DFT results

TaNb5AsP5 (Cm) | GGA-PBEsol | formation energy: -1.0 eV/atom
Co2RuO4 (Imma, no. 74), under uniaxial strain of +1% in the [010] direction | GGA-PBE | magnetic moment: 0.4 μB/atom